crystal; functional; remark; bond strength (BDE, 0 K) [eV]
dissociation of ZrF3Cl into ZrF3 and Cl in the gas phase; CCSD(T)//ωB97X-D3(BJ); not checked against measurements; 5.08
the gas-phase dissociation SnH3(NHtBu) → SnH3 + NHtBu; ωB97M-V//ωB97X-D3(BJ); not checked against measurements; 2.87
dissociation of CaF2 into CaF and F in the gas phase; r²SCAN-D4//ωB97X-D3(BJ); not checked against measurements; 6.01
dissociation of SiClBrI into SiClBr and I in the gas phase; PBE0-D3(BJ)//ωB97X-D3(BJ); not checked against measurements; 1.64
gas-phase dissociation SiMe2I2 → SiMeI2 + CH3; PBE0-D3(BJ)//ωB97X-D3(BJ); not checked against measurements; 3.63
reaction Al2Cl6(g) → 2 AlCl3(g); r²SCAN-D4//ωB97X-D3(BJ); not checked against measurements; 1.35
dissociation of PdOCl into PdCl and O in the gas phase; r²SCAN-D4//ωB97X-D3(BJ); not checked against measurements; 3.25
the gas-phase dissociation PO2F → PO2 + F; ωB97M-V//ωB97X-D3(BJ); not checked against measurements; 5.15